Simulation summary

r²SCAN+rVV10 gives an O atom (in C3H7O2Si; bonded to C; accepting 2 H bonds from O) of the adsorbed product of the step O-SiMe2(NMe2)* + HCOOH → O-SiMe2(O2CH)* + HNMe2 (earlier: SiMe2(NMe2)2 binds at O-H and loses NMe2 as HNMe2) on (101) face of alpha-cristobalite SiO$_{2}$ carrying 4.9 hydroxyls per square nanometre as single silanols (θ = 0.61 nm⁻²) (remark: the product may have lower forms) an O–C bond length of 1.22 Å, a min. accepted H-bond length (H···A, donor O) of 1.74 Å and a vertical distance above the highest heavy atom of the adsorbate-free surface of 1.2 Å.